Relaxed structures from a DFT study of Ge on As's site at the As core of the 90° Shockley partial in BAs (F-43m)

They can include metastable forms and reference structures, such as a clean host or a free molecule. Learned potentials proposed many of the starting structures, and made any amorphous part.

The defect in the dipole's cell (As287B288Ge, charge +1), relaxed in r2SCAN:
576
Lattice="16.5858 -16.6472 0.0114 18.557 16.6472 -0.0169 0 0 13.5337" pbc="T T T"
As 17.324 -14.203 0.024
B 19.24 -13.496 0.024
As 13.282 -11.44 0.017
As 19.149 -11.421 0.017
B 15.234 -10.738 0.019
B 21.068 -10.704 0.011
As 9.281 -8.678 0.017
As 15.2 -8.653 0.014
As 21.038 -8.648 0.008
B 17.158 -7.966 0.013
As 17.179 -5.886 0.012
As 22.987 -5.914 0.002
B 24.934 -5.258 0.018
B 7.26 -5.17 0.01
B 13.262 -5.175 0.009
B 19.141 -5.202 0.009
As 24.965 -3.204 0.022
As 7.192 -3.076 0.003
As 13.343 -3.085 0.009
As 19.227 -3.125 0.009
B 3.217 -2.429 0.024
B 15.355 -2.416 0.01
B 21.196 -2.447 0
As 15.576 -0.338 0.022
B 17.559 0.349 0.004
B 0.987 0.355 0.033
As 17.797 2.424 0.008
As 29.994 2.373 0.016
As 6.489 2.489 0.006
As 12.067 2.551 0.022
B 25.823 3.014 0.032
B 19.785 3.116 0.005
B 31.934 3.127 0.012
B 14.003 3.175 0.009
As 25.846 5.133 0.016
As 14.081 5.227 0.008
As 19.893 5.193 0.006
B 27.837 5.845 0.004
B 16.024 5.901 0.005
B 21.875 5.874 0.008
As 10.251 7.977 -0.008
As 16.056 7.964 0.005
As 21.908 7.962 0.006
B 12.193 8.632 0.015
B 17.997 8.658 0.003
B 23.877 8.655 0.01
As 12.183 10.672 0.031
As 17.978 10.732 0.001
As 23.861 10.753 0.003
B 14.106 11.371 -0.004
B 19.917 11.432 0.002
As 19.837 13.511 0.001
B 15.942 14.177 -0.006
B 26.91 -2.582 0.104
As 2.987 -0.336 0.065
B 6.742 0.393 0.078
B 11.607 0.567 0.294
As 27.216 -0.581 0.401
B 9.95 0.561 0.991
As 29.487 -0.556 1.546
As 9.324 2.54 1.528
As 10.305 -3.004 1.59
B 7.363 5.965 1.644
As 14.405 -14.213 1.712
B 16.333 -13.501 1.715
As 16.233 -11.426 1.709
As 22.037 -11.396 1.693
B 12.253 -10.782 1.707
B 18.17 -10.731 1.707
As 12.234 -8.669 1.7
As 18.135 -8.656 1.703
As 23.931 -8.649 1.678
B 8.29 -7.963 1.709
B 14.209 -7.968 1.706
B 20.077 -7.962 1.701
B 25.875 -8.005 1.695
As 25.873 -5.975 1.703
As 14.229 -5.872 1.706
As 20.095 -5.896 1.7
As 8.291 -5.837 1.697
B 16.21 -5.194 1.705
B 22.045 -5.218 1.696
B 10.28 -5.125 1.651
As 22.113 -3.15 1.695
As 4.244 -3.102 1.718
As 16.295 -3.111 1.708
B 29.703 -2.583 1.698
B 24.066 -2.493 1.711
B 6.202 -2.366 1.728
B 12.385 -2.354 1.683
B 18.283 -2.427 1.7
As 18.481 -0.351 1.693
As 24.235 -0.408 1.673
B 20.479 0.338 1.665
B 33.235 0.346 1.687
B 14.695 0.363 1.726
As 14.903 2.441 1.702
As 20.745 2.409 1.69
As 3.637 2.456 1.709
B 28.868 2.979 1.703
B 16.865 3.123 1.701
B 22.782 3.073 1.689
B 5.518 3.194 1.688
B 11.179 3.299 1.684
As 28.825 5.119 1.695
As 16.969 5.198 1.697
As 22.86 5.166 1.696
As 11.205 5.306 1.692
B 24.86 5.834 1.716
B 13.144 5.929 1.698
B 18.93 5.889 1.697
As 13.16 7.969 1.705
As 18.969 7.968 1.696
As 24.878 7.955 1.703
B 15.093 8.653 1.697
B 20.927 8.662 1.696
As 15.073 10.711 1.696
As 20.912 10.747 1.695
B 16.996 11.417 1.693
B 22.866 11.457 1.696
As 16.919 13.487 1.687
B 18.832 14.199 1.692
As 18.618 16.293 1.699
B 27.806 -5.322 1.752
As 27.798 -3.292 1.793
As 12.73 -0.281 1.767
B 3.963 0.376 1.769
As 26.736 2.312 1.773
As 6.03 -0.266 1.866
B 26.194 0.277 1.934
As 9.848 -0.235 3.025
B 8.351 3.273 3.25
B 9.402 -2.3 3.291
As 32.279 -0.381 3.346
B 23.305 0.3 3.341
B 30.242 0.306 3.316
As 8.329 5.298 3.315
As 17.328 -14.202 3.406
B 19.241 -13.491 3.408
As 13.278 -11.447 3.397
As 19.148 -11.423 3.399
B 15.232 -10.743 3.398
B 21.07 -10.721 3.392
As 9.279 -8.682 3.398
As 15.2 -8.658 3.396
As 21.036 -8.663 3.39
B 11.248 -7.953 3.387
B 17.158 -7.969 3.395
B 22.969 -7.982 3.377
As 17.18 -5.89 3.393
As 22.972 -5.941 3.385
As 11.257 -5.833 3.369
B 24.915 -5.318 3.39
B 13.251 -5.16 3.398
B 19.141 -5.203 3.392
B 7.309 -5.11 3.398
As 24.928 -3.298 3.395
As 30.641 -3.21 3.407
As 13.31 -3.062 3.406
As 19.224 -3.129 3.389
As 7.298 -2.972 3.392
B 3.2 -2.433 3.401
B 15.339 -2.408 3.405
B 21.187 -2.446 3.386
As 21.351 -0.369 3.369
As 2.971 -0.339 3.416
As 15.555 -0.332 3.44
B 0.996 0.357 3.394
B 11.789 0.394 3.443
B 17.562 0.35 3.409
As 17.801 2.425 3.392
As 23.715 2.362 3.412
As 29.963 2.382 3.376
As 12.03 2.482 3.372
As 6.466 2.555 3.395
B 13.979 3.138 3.391
B 19.792 3.114 3.385
B 31.923 3.117 3.378
As 25.842 5.128 3.432
As 14.068 5.207 3.388
As 19.897 5.195 3.386
B 27.837 5.838 3.395
B 16.016 5.887 3.388
B 21.881 5.878 3.386
B 10.252 5.965 3.376
As 10.251 7.992 3.386
As 16.051 7.955 3.387
As 21.917 7.972 3.385
B 12.196 8.634 3.4
B 17.993 8.653 3.387
B 23.891 8.675 3.39
As 12.188 10.669 3.419
As 17.974 10.727 3.385
As 23.888 10.787 3.384
B 14.104 11.38 3.395
B 19.912 11.427 3.385
As 19.829 13.504 3.381
B 15.94 14.179 3.378
B 26.827 -2.597 3.505
B 25.814 3.006 3.475
B 6.92 0.56 3.69
As 26.512 -0.593 3.809
B 8.566 0.552 4.399
As 24.224 -0.565 4.929
As 9.192 2.521 4.928
As 10.293 -3.004 5.039
B 33.223 0.345 5.049
B 7.37 5.954 5.031
As 14.389 -14.217 5.091
B 16.324 -13.507 5.096
As 16.227 -11.43 5.093
As 22.035 -11.388 5.092
B 12.277 -10.75 5.089
B 18.166 -10.736 5.091
As 12.249 -8.652 5.079
As 18.13 -8.662 5.088
As 23.934 -8.651 5.065
B 8.288 -7.967 5.091
B 14.217 -7.96 5.086
B 20.071 -7.972 5.083
B 25.874 -7.989 5.087
As 25.873 -5.956 5.095
As 14.236 -5.87 5.083
As 20.086 -5.909 5.083
As 8.29 -5.843 5.085
B 27.81 -5.308 5.122
B 16.217 -5.194 5.085
B 22.03 -5.242 5.077
B 10.274 -5.126 5.066
As 22.083 -3.191 5.078
As 4.224 -3.119 5.086
As 16.306 -3.114 5.086
B 24.023 -2.58 5.074
B 29.661 -2.509 5.086
B 6.162 -2.368 5.082
B 18.292 -2.426 5.083
B 12.338 -2.349 5.119
As 29.479 -0.412 5.052
As 18.495 -0.35 5.09
B 20.473 0.345 5.071
B 3.845 0.372 5.123
B 14.577 0.369 5.145
As 14.888 2.44 5.09
As 20.733 2.417 5.082
As 3.633 2.462 5.09
B 16.861 3.119 5.082
B 22.751 3.096 5.084
B 28.951 3.084 5.095
B 5.522 3.213 5.091
B 11.13 3.174 5.059
As 11.178 5.235 5.062
As 16.967 5.196 5.081
As 22.85 5.181 5.083
As 28.875 5.174 5.083
B 13.124 5.895 5.08
B 18.931 5.885 5.079
B 24.846 5.86 5.099
As 13.149 7.947 5.086
As 18.968 7.964 5.078
As 24.872 7.967 5.085
B 15.088 8.635 5.078
B 20.926 8.655 5.079
As 15.075 10.692 5.077
As 20.908 10.74 5.075
B 16.995 11.415 5.075
B 22.86 11.444 5.076
As 16.923 13.49 5.071
B 18.839 14.2 5.073
As 18.63 16.294 5.062
As 27.796 -3.274 5.16
As 5.796 -0.285 5.172
As 12.499 -0.259 5.24
As 26.983 2.346 5.164
B 27.532 0.299 5.326
As 8.672 -0.265 6.404
B 9.141 -2.33 6.666
As 21.43 -0.377 6.729
As 32.353 -0.375 6.749
B 23.478 0.302 6.706
B 30.411 0.3 6.717
As 23.754 2.372 6.745
B 8.347 3.253 6.661
As 8.32 5.283 6.717
As 17.324 -14.203 6.792
B 19.24 -13.496 6.791
As 13.281 -11.441 6.784
As 19.149 -11.421 6.784
B 15.234 -10.738 6.785
B 21.068 -10.704 6.778
As 9.281 -8.677 6.783
As 15.2 -8.653 6.781
As 21.039 -8.648 6.776
B 11.253 -7.962 6.769
B 17.158 -7.966 6.78
B 22.976 -7.964 6.761
As 11.271 -5.852 6.751
As 17.179 -5.886 6.779
As 22.987 -5.914 6.771
B 24.933 -5.26 6.786
B 7.26 -5.17 6.777
B 13.262 -5.175 6.775
B 19.142 -5.202 6.776
As 24.966 -3.206 6.799
As 30.64 -3.225 6.763
As 7.192 -3.076 6.77
As 13.343 -3.085 6.775
As 19.227 -3.126 6.777
B 3.217 -2.429 6.792
B 15.355 -2.416 6.777
B 21.198 -2.449 6.769
As 2.987 -0.336 6.832
As 15.575 -0.338 6.789
B 17.558 0.35 6.772
B 0.986 0.355 6.801
B 6.742 0.393 6.845
As 17.796 2.424 6.775
As 29.991 2.374 6.785
As 6.489 2.488 6.773
As 12.067 2.551 6.788
B 25.824 3.024 6.8
B 19.785 3.116 6.773
B 31.933 3.126 6.778
B 14.003 3.175 6.776
As 25.846 5.138 6.779
As 14.081 5.227 6.775
As 19.893 5.193 6.773
B 27.838 5.847 6.771
B 10.25 5.943 6.752
B 16.024 5.901 6.772
B 21.875 5.874 6.776
As 10.251 7.976 6.759
As 16.056 7.964 6.772
As 21.908 7.962 6.773
B 12.193 8.631 6.778
B 17.997 8.658 6.77
B 23.877 8.655 6.778
As 12.183 10.671 6.795
As 17.978 10.732 6.768
As 23.861 10.753 6.77
B 14.106 11.37 6.761
B 19.917 11.432 6.769
As 19.837 13.511 6.769
B 15.942 14.177 6.759
B 26.909 -2.583 6.877
B 11.607 0.567 7.061
As 27.204 -0.581 7.181
B 9.951 0.561 7.758
As 29.481 -0.56 8.311
As 9.324 2.54 8.295
As 23.93 -8.649 8.446
B 10.28 -5.125 8.418
As 10.306 -3.004 8.357
B 20.483 0.338 8.437
B 7.363 5.965 8.411
As 14.402 -14.213 8.479
B 16.331 -13.501 8.482
As 16.232 -11.426 8.476
As 22.037 -11.396 8.46
B 12.252 -10.781 8.474
B 18.169 -10.731 8.474
As 12.234 -8.668 8.466
As 18.135 -8.656 8.47
B 8.29 -7.963 8.476
B 14.209 -7.968 8.473
B 20.077 -7.962 8.468
B 25.875 -8.004 8.461
As 25.873 -5.973 8.473
As 14.229 -5.872 8.473
As 20.096 -5.895 8.468
As 8.291 -5.837 8.464
B 27.808 -5.326 8.513
B 16.211 -5.194 8.472
B 22.045 -5.217 8.464
As 4.244 -3.102 8.485
As 16.296 -3.111 8.475
As 22.118 -3.147 8.467
B 29.698 -2.588 8.462
B 24.07 -2.487 8.484
B 6.202 -2.366 8.495
B 12.385 -2.354 8.45
B 18.285 -2.427 8.468
As 18.484 -0.351 8.458
As 24.25 -0.399 8.452
As 12.731 -0.28 8.534
B 33.228 0.346 8.453
B 3.963 0.376 8.536
B 14.695 0.363 8.493
As 26.732 2.317 8.533
As 14.904 2.441 8.469
As 20.747 2.409 8.457
As 3.637 2.456 8.476
B 28.86 2.982 8.47
B 16.865 3.123 8.468
B 22.783 3.073 8.461
B 5.518 3.194 8.455
B 11.179 3.299 8.451
As 28.825 5.12 8.462
As 16.969 5.198 8.464
As 22.86 5.165 8.464
As 11.204 5.306 8.459
B 24.861 5.834 8.483
B 13.144 5.93 8.464
B 18.931 5.889 8.464
As 13.159 7.97 8.471
As 18.969 7.968 8.463
As 24.878 7.955 8.469
B 15.092 8.653 8.464
B 20.927 8.661 8.463
As 15.072 10.711 8.464
As 20.912 10.747 8.462
B 16.995 11.417 8.46
B 22.866 11.456 8.463
As 16.917 13.488 8.454
B 18.831 14.199 8.458
As 18.614 16.293 8.465
As 27.795 -3.3 8.57
As 6.03 -0.267 8.633
B 26.2 0.292 8.707
As 9.848 -0.234 9.792
B 8.351 3.273 10.017
B 22.967 -7.982 10.144
As 11.257 -5.832 10.136
B 9.402 -2.3 10.058
As 21.36 -0.367 10.137
As 32.272 -0.382 10.113
B 23.306 0.293 10.122
B 30.231 0.307 10.087
As 29.958 2.383 10.144
As 12.03 2.482 10.139
B 31.919 3.116 10.145
As 8.328 5.299 10.082
B 10.252 5.965 10.143
As 19.828 13.504 10.148
B 15.937 14.18 10.144
As 17.327 -14.202 10.173
B 19.241 -13.492 10.175
As 13.277 -11.447 10.164
As 19.147 -11.423 10.166
B 15.232 -10.743 10.165
B 21.069 -10.721 10.159
As 9.279 -8.682 10.165
As 15.2 -8.658 10.163
As 21.035 -8.663 10.157
B 11.248 -7.953 10.154
B 17.158 -7.969 10.162
As 17.18 -5.89 10.16
As 22.972 -5.94 10.154
B 24.911 -5.313 10.157
B 13.251 -5.16 10.165
B 19.141 -5.202 10.159
B 7.309 -5.111 10.165
As 24.941 -3.29 10.168
As 30.637 -3.207 10.175
As 13.311 -3.062 10.173
As 19.226 -3.128 10.157
As 7.298 -2.972 10.159
B 3.2 -2.433 10.168
B 15.34 -2.408 10.171
B 21.188 -2.445 10.154
As 2.97 -0.339 10.182
As 15.557 -0.332 10.206
B 0.994 0.357 10.16
B 11.789 0.394 10.21
B 17.565 0.35 10.176
As 17.802 2.425 10.159
As 23.718 2.355 10.18
As 6.466 2.556 10.161
B 25.817 3.004 10.244
B 13.979 3.139 10.158
B 19.793 3.114 10.152
As 25.843 5.124 10.2
As 14.067 5.208 10.155
As 19.898 5.194 10.153
B 27.837 5.838 10.162
B 16.016 5.888 10.155
B 21.882 5.877 10.154
As 10.251 7.993 10.153
As 16.05 7.955 10.154
As 21.917 7.971 10.153
B 12.196 8.634 10.167
B 17.993 8.653 10.154
B 23.892 8.673 10.157
As 12.187 10.67 10.186
As 17.973 10.728 10.151
As 23.888 10.786 10.151
B 14.102 11.382 10.162
B 19.911 11.427 10.151
B 26.834 -2.6 10.264
B 6.92 0.56 10.457
Ge 26.552 -0.585 10.566
B 8.567 0.552 11.166
As 24.281 -0.55 11.701
As 9.192 2.521 11.695
As 12.25 -8.651 11.846
As 23.934 -8.651 11.832
B 20.07 -7.972 11.85
B 22.027 -5.24 11.844
B 10.274 -5.126 11.833
As 22.089 -3.188 11.845
As 10.293 -3.004 11.806
B 24.018 -2.566 11.838
B 6.162 -2.368 11.849
B 18.292 -2.426 11.85
As 29.472 -0.407 11.831
B 20.475 0.343 11.839
B 33.221 0.345 11.816
As 20.735 2.416 11.849
B 16.861 3.119 11.849
B 22.753 3.094 11.849
B 11.13 3.174 11.826
As 11.178 5.236 11.829
As 16.967 5.196 11.847
As 28.877 5.176 11.85
B 13.124 5.897 11.847
B 18.931 5.885 11.845
B 7.37 5.954 11.798
As 18.968 7.964 11.845
B 15.088 8.636 11.845
B 20.926 8.655 11.845
As 15.074 10.693 11.844
As 20.907 10.74 11.842
B 16.994 11.415 11.842
B 22.86 11.443 11.842
As 16.922 13.491 11.838
B 18.838 14.2 11.84
As 18.629 16.294 11.828
As 14.387 -14.217 11.858
B 16.323 -13.507 11.863
As 16.227 -11.431 11.859
As 22.034 -11.388 11.858
B 12.277 -10.748 11.856
B 18.165 -10.736 11.858
As 18.129 -8.662 11.854
B 8.288 -7.967 11.858
B 14.217 -7.959 11.853
B 25.873 -7.988 11.854
As 25.873 -5.954 11.86
As 14.237 -5.869 11.85
As 20.086 -5.91 11.85
As 8.291 -5.844 11.853
B 27.813 -5.309 11.894
B 16.217 -5.193 11.852
As 27.793 -3.278 11.916
As 4.224 -3.119 11.852
As 16.306 -3.114 11.853
B 29.657 -2.506 11.856
B 12.338 -2.349 11.886
As 5.796 -0.285 11.939
As 18.498 -0.35 11.857
B 3.845 0.372 11.889
B 14.578 0.369 11.912
As 26.99 2.342 11.936
As 14.889 2.44 11.857
As 3.633 2.462 11.857
B 28.95 3.089 11.864
B 5.522 3.213 11.858
As 22.851 5.179 11.85
B 24.847 5.857 11.867
As 13.149 7.949 11.854
As 24.873 7.965 11.853
As 12.5 -0.259 12.007
B 27.532 0.314 12.106
As 8.672 -0.265 13.171
B 9.141 -2.331 13.433
B 8.347 3.253 13.427
B 11.253 -7.963 13.536
B 22.976 -7.964 13.527
As 11.27 -5.852 13.518
As 30.639 -3.224 13.528
As 21.432 -0.373 13.501
As 32.357 -0.376 13.519
B 23.47 0.29 13.451
B 30.421 0.301 13.487
As 23.752 2.364 13.51
As 8.32 5.283 13.484
B 10.25 5.943 13.519
